DFT results

compound & symmetry & theory & remark & mixing enthalpy with respect to P4/nmm CoNiAg$_2$Cu$_4$ and P4/nmm CoRhAg$_2$Cu$_4$ [meV atom⁻¹] \\
\hline
Co2NiRhAg4Cu8 & P4mm & DFT-LDA & doubtful: it includes the strain energy of another functional's geometry & 3.216 \\